DFT results

Substitutional Ti on the Al site in trigonal YAl2N3 [P-3m1] (1 in every 8 substituted) was studied in PBE, where its lattice constant a equals 3.096 Å, its cell length c equals 7.629 Å, its ⟨d⟩ from the doped site to its 6 NNs equals 2.136 Å and its lattice volume change on a per-atom basis equals 0.321 %. Within SCAN, tetragonal Fe5B2Si [I4/mcm] is found to have a mean density of states in a window of roughly ±0.4 eV centred on EF of 0.578 states/eV per atom, a spin polarization near the Fermi level of -38.83 % and a maximum spin magnetic moment on a single atom of 2.370 μ_B. A slab model of the (111) surface of Co (roughly 10 Å in thickness, outermost Co sites occupied by Ru) was studied in LDA, where its magnetic moment equals 0.80 μB/atom. Within PBEsol, a (010)-oriented orthorhombic CoPtSi2 surface [Pmc2_1] (17.7 Å thick film) is found to have a work function φ of 4.79 eV. ZrSnGeSiO8 [Imm2] was studied in rigid-ion Morse (force field), where its volume per atom equals 10.7 Å³ per atom. LaLuRh6B4 [P6/mmm] was studied in SevenNet-0 (machine-learned potential), where its volume per atom equals 13.5 Å³ per atom. The (001) surface of C49 TiSi2 [Cmcm] (3.6 Å film) was studied in PBEsol, where its work function φ equals 4.37 eV. Measurements on TiSi2 (Fddd) find a work function of 3.95 eV. Within PBE, the (100) surface of ZrTiSi2 [Pmn21] (3.7 Å film) is found to have a work function φ of 4.02 eV. Within PBE, wolframite-type ScTaO4 [P2/c] is found to have a ΔEf of -3.27 eV/atom. Within SevenNet-0 (machine-learned potential), orthorhombic Hf2ZrCN2 [Imm2] (remark: without LO-TO splitting) is found to have a highest-frequency Γ mode without LO–TO splitting of 537 cm^-1. Within LDA, an ultrathin sheet of trigonal Sn3SSe5 [P31m] (1-layer slab) (remark: doubtful) is found to have a valence band maximum below the vacuum level of 6.34 eV. A neutral Te vacancy (site 1 of 8) in W3MoTe8 [Pm] (24-atom cell) was studied in PBE+D3(BJ), where its mean density of states in a window of roughly ±0.4 eV centred on EF equals 0.360 states/eV per atom. Within PBE, a neutral O interstitial defect in hexagonal MoN [P6_3/mmc] (32-atom host supercell, N-rich regime) is found to have an E_form of 2.65 eV. Within PBEsol, the (110) surface of Co2FeAl [Fm-3m] (6.0 Å film) is found to have a mean density of states in a window of roughly ±0.2 eV centred on EF of 0.823 states/eV per atom, a spin polarization near the Fermi level of -43.24 % and a maximum spin magnetic moment on a single atom of 2.694 μ_B. Within HSE06, a (11-20) film of MgSiAs2 (about 10 Å thick (on the ordered crystal's own axes), with Sb for the outermost As) is found to have a theoretical band gap Eg of 0.82 eV. Within LDA, the (11-20) surface of Al5PAs3Sb [R3m] (6.1 Å film) (remark: doubtful: the gap is so narrow that the bands may be crossed or inverted) is found to have a theoretical band gap Eg of 0.14 eV. Within HSE03, Te substituting for I in Rb3CsCl3I [Pm-3m] (1 in 4) is found to have a theoretical largest gap near EF of 3.119 eV, a theoretical energy gap between occupied and unoccupied states of 0.975 eV, a total spin moment ms of the cell of 1 μ_B and a maximum spin magnetic moment on a single atom of 0.467 μ_B. trigonal LiAgI2O6 [P3] was studied in PBE, where its mh* (harmonic average over directions) equals 1.821 m_e and its ω_max(Γ) of the simulation cell equals 744.0 cm^-1. Within PBE0@PBE, a (010)-oriented orthorhombic ordered Ge0.5Si0.5O2 surface [Cmmm] (12.3 Å thick film) is found to have a theoretical band gap Eg of 4.99 eV. Cd2SeS [P4/mmm] was studied in MACE-MPA-0 (machine-learned potential), where its Debye temperature ΘD from the average sound velocity equals 255.1 K. Within MACE-MPA-0 (machine-learned potential), a neutral Mo monovacancy in tetragonal ordered W0.5Mo0.5Si2 [P4/mmm] (24-atom supercell, referenced to the pure elements) is found to have an E_form of 3.58 eV. Within LAK, triclinic Li6Sb2Se3S3 [P1] (remark: doubtful) is found to have an electron band mass of 0.92 m_e. Within PBEsol, the (100) surface of TaGa3 [I4/mmm] (7.6 Å film) is found to have an average nearest-neighbor distance ⟨dNN⟩ of 2.669 Å, a distance between the top and bottom atomic planes of the slab of 6.074 Å and a shortest nearest-neighbor distance of 2.613 Å. a (110)-oriented cubic CdO surface [F-43m] (7.1 Å thick film) was studied in r2SCAN (remark: doubtful: it includes the strain energy of another functional's geometry), where its γ_surf equals 0.95 J m-2. Measurements on CdO (Fm-3m) find a mean surface energy of 0.5 J/m² (rough surface enthalpy from heat of dissolution of powder, heat of solution calorimetry).